First-principles data

formula	case	method	Bi–O(carboxy) bond length, shortest [Å]	max r(Bi–O) for bound carboxyl O [Å]	Bi–N(amine) distance [Å]	Bi–O distance to the aqua ligand [Å]
aqueous species Bi(C$_{10}$H$_{12}$N$_{2}$O$_{8}$)(H$_{2}$O)$_{2}$⁻	dodecahedral, singlet, ligand bound by 2 amine N and 4 carboxyl O; ligand, in any protonation state: ethylenediaminetetraacetate	B3LYP-D4/C-PCM with no outer waters	2.377	2.485	2.561	2.770